Calculated properties

| Crystal | System | Method | Remark | Result |
|---|---|---|---|---|
| aqueous [Ag(OH)2]⁻ | linear, singlet | B3LYP-D4/C-PCM with no outer waters | - | O-H bond distance (most positive H) 0.969 Å; ZPE correction 60.5 kJ mol⁻¹; harmonic symmetric stretching wavenumber ν_s(Ag–ligand) 388 cm^-1; CN_Ag 2 |
| the gas-phase dissociative ionization e⁻ + WOCl4(OH2) → WOCl4 + H2O⁺ + 2 e⁻ | - | ωB97M-V//ωB97X-D3(BJ) | not checked against measurements | minimum energy thermochemically required for the reaction at 0 K 13.12 eV |